{"formula": "amorphous HfO2 surface bearing 6.7 OH groups per nm²", "case": "reaction [C6H13S]* + HfCl4 → Cl* + [C6H13S]HfCl3 at a full inhibitor layer of hexanethiol (bound by HexSH + OH* → C6H13S* + H2O; 4.2 per nm²), surface cell area 1.19 nm², p = 10 Pa", "xc": "transition-state theory on HSE06-D3(BJ)//r2SCAN+rVV10", "remark": "not checked against measurements; from a constrained structure, not a true saddle; in the adsorbed product the ligand only bridges to the surface; one patch of a glass that a learned potential made; other bonds change too; the top may be a constrained point on the way into the layer; with estimated vibrations", "log10 of the reverse rate constant in s⁻¹ at 250 °C": 4.9}
{"formula": "pristine W(110)", "case": "reaction MoCl5 → MoCl4* + Cl* at a full inhibitor layer of bis(dimethylamino)dimethylsilane (bound by SiMe2(NMe2)2 → SiC4H12N* + C2H6N*; 1.3 per nm²), surface cell area 1.48 nm², p = 10 Pa", "xc": "transition-state theory on r2SCAN+rVV10", "remark": "not checked against measurements; an unconfirmed saddle; the inhibitors move aside, over an unknown barrier; with estimated vibrations", "log10 of the reverse rate constant in s⁻¹ at 400 °C": 11.3, "log10 γ (γ = reaction probability per collision) at 400 °C": 0.0}
{"formula": "pristine Ru(0001)", "case": "reaction Mo(PhEt)2 → C16H19Mo* + H* (by C-H scission; Mo(PhEt)2 = bis(ethylbenzene)molybdenum), surface cell area 1.01 nm², p = 10 Pa", "xc": "transition-state theory on rev-vdW-DF2//r2SCAN+rVV10", "remark": "this method missed its lab check on sticking probabilities; crowded by its periodic images", "log10 of the reverse rate constant in s⁻¹ at 250 °C": 7.0}
{"formula": "amorphous SiO2 with 4.1 F per nm²", "case": "reaction RuO4 → RuO4* (with its Ru=O added across a bond of the surface's Si, which opens), 1.45 nm² cell, gas at 10 Pa", "xc": "transition-state theory on rev-vdW-DF2//r2SCAN+rVV10", "remark": "this method missed its lab check on sticking probabilities; a higher saddle may lie on the way; an unconfirmed saddle; one patch of a glass that a learned potential made; the product is barely a minimum; the slab has a lower form; with estimated vibrations", "log10 of the reverse rate constant in s⁻¹ at 250 °C": 12.7}